Calculated properties

Si(100)-(2×1), with one Cl on each dimer atom, one impact of a neutral 25 eV Ne atom, incident along the normal, on a line that passes 1.91 Å from Si 1.2 Å below the top and 0.14 Å from Si 2.5 Å below the top, slab at 0 K, depths below the host's highest atom, negative above it / r2SCAN molecular dynamics (remark: one trajectory, not a mean) / ΔE$_{pot}$ at 351.2 fs: 11.31 eV / ΔE$_{pot}$ at 393.2 fs: 11.69 eV
fluorinated ($\bar{1}$11)-oriented surface of monoclinic-phase HfO$_2$ with fluorine at 18.3 atoms per square nanometre, one impact of a neutral 25 eV Ar atom, 30° off-normal incidence, trajectory 1.02 Å from F sitting 1.2 Å above the top and 1.97 Å from F sitting 1.0 Å above the top, 0 K substrate, depths referenced to the uppermost host atom, positive downward, negative above it / r2SCAN molecular dynamics (remark: the total energy wasn't well conserved; one trajectory, not a mean) / ΔE$_{pot}$ at 1.2 fs: -0.01 eV / ΔE$_{pot}$ at 7.1 fs: 0.01 eV / ΔE$_{pot}$ at 13 fs: 0.16 eV / ΔE$_{pot}$ at 18.9 fs: 1.24 eV / ΔE$_{pot}$ at 25 fs: 5.44 eV / ΔE$_{pot}$ at 27.5 fs: 6.81 eV